Formula, Symmetry, System, Functional, Remark, Result
AcZn2VN4, "I-42m, tetragonal", [001] axis strained uniaxially by -2%, MACE-MPA-0+D3(BJ) (machine-learned potential), -, E_strained − E_unstrained 1.646 meV per atom; longitudinal stress in uniaxial tension (+) or compression (−) -2.014 GPa
NaAcPb2Se4, "I4/mmm, tetragonal", -, PBEsol, -, conduction-band effective mass 0.13 m0
TiCo4Au, "F-43m, cubic", -, MACE-MPA-0 (machine-learned potential), -, B0 203 GPa
CsNaHgTe2, I-4m2, -, PET-OMat-S (machine-learned potential), -, Voigt–Reuss–Hill shear modulus 7.87 GPa; Young's modulus E in the Hill approximation 20.00 GPa; c11 32.40 GPa; c12 7.49 GPa; c13 8.19 GPa; c33 20.70 GPa
Cs2RbTlCl4, "I4/mmm, tetragonal", [001] axis strained uniaxially by +1%, PET-OMAD-S (machine-learned potential), without LO-TO splitting, maximum zone-center phonon frequency (no LO-TO splitting) 131 cm^-1
ordered Pt2Ge0.5Si0.5, "P4/mmm, tetragonal", -, r²SCAN, -, density of states within about 0.2 eV of the Fermi energy 0.265 states/eV per atom; Voigt–Reuss–Hill shear modulus 65.30 GPa; Young's modulus E in the Hill approximation 177.4 GPa; c11 291.9 GPa; c12 212.7 GPa; c13 162.6 GPa
Sn6S3TeSe2, Cm, -, HSE06, -, computed E_gap 0.4 eV
Ba2Ga2TaNbO10, "P-1, triclinic", +2.4% isotropic strain within the (001) plane, r²SCAN, -, maximum first-shell bond length around niobium 2.025 Å; ε⊥ (normal to the (001) plane) -1.496 %